| Compound | Symmetry | Method | Largest paramagnetic-state d-shell local moment at long times [μB] | Largest instantaneous d-shell moment m_inst [μB] | Effective mass enhancement |
|---|---|---|---|---|---|
| YNi2 | Fd-3m | PBEsol+DMFT | 0.049 | 1.021 | 1.235 |